Simulation summary

| Crystal | Functional | Remark | Schottky barrier to the conduction band [eV] | Schottky barrier to the valence band [eV] |
|---|---|---|---|---|
| cubic AuZn(110) on tetragonal CuAlSe$_{2}$(110) | r2SCAN+rVV10 with HSE06 band edges | this method failed a lab check: a barrier's change between two metals on one substrate | 1.27 | 1.04 |